Computed values

[PET-OMat-S (machine-learned potential)] chromium(III) nitride (I4/mmm, #139), point defect H_N, sublattice concentration 1/16: substitutional energy = 0.6 eV
[GGA-PBEsol] Ga1 Nb1 Zr1 (I4/mmm, #139), point defect Zn_Ga, sublattice concentration 1/10: substitutional energy = 1.1 eV
[N12] ordered InTe0.125S0.25Se0.625 (P3m1, #156), point defect P_S (site 1 of 2), sublattice concentration 1/6 (remark: doubtful: it includes the strain energy of another functional's geometry): substitutional energy = 1.6 eV
[r²SCAN+SOC] LaPdGaAl (R3m), Cd substituting for Ga, 1 in 8 (remark: doubtful: it includes the strain energy of another functional's geometry): substitutional energy = 1.0 eV
[GGA-PBEsol] P1 Se3 Sn1 (P2_1/c, #14), point defect Te_Se (site 2 of 3), sublattice concentration 1/24: substitutional energy = 0.4 eV
[HSE] Co1 Mo2 Ru1 Ta4 (R-3m, #166), point defect W_Mo, sublattice concentration 1/8: substitutional energy = 0.4 eV
[vdW-DF2] Ag1 In1 S5 Zn3 (P1, #1), point defect Bi_S (site 2 of 10), sublattice concentration 1/20 (remark: doubtful: it includes the strain energy of another functional's geometry): substitutional energy = 3.1 eV
[HSE] P1 Pd1 Sr1 (P6_3/mmc, #194), point defect S_P, sublattice concentration 1/8 (remark: doubtful): substitutional energy = -1.0 eV
[r²SCAN] MnSe (Amm2), Sb substituting for Se (5-fold site), 1 in 12: substitutional energy = 2.4 eV
[SCAN+rVV10] MgHgZn2Se4 (I-42m), Ag substituting for Zn, 1 in 8 (remark: doubtful: it includes the strain energy of another functional's geometry): substitutional energy = 2.1 eV
[HSE] ordered Mg0.375Cd0.25Zn0.375S (Pm, #6), point defect In_Mg (site 3 of 3), sublattice concentration 1/6: substitutional energy = 3.2 eV
[r²SCAN+rVV10] La1 Mg2 Pt2 (I4/mmm, #139), point defect Co_Pt, sublattice concentration 1/10: substitutional energy = 3.0 eV
[r²SCAN+rVV10] Ag3PS4 (Pmn21), Zr substituting for Ag (site 1 of 2), 1 in 12 (remark: doubtful: it includes the strain energy of another functional's geometry): substitutional energy = -1.1 eV
[r²SCAN] cubic zirconium pyrovanadate (Pa-3, #205), point defect Br_O (next to 1 V), sublattice concentration 1/28: substitutional energy = 2.6 eV
[r²SCAN] Rb2AgBr3 (Pnma), Pt substituting for Ag, 1 in 8: substitutional energy = 2.6 eV
[SevenNet-0 (machine-learned potential)] Cu2 Ni1 Te4 Zn1 (I-42m, #121), point defect Bi_Te, sublattice concentration 1/16: substitutional energy = 0.8 eV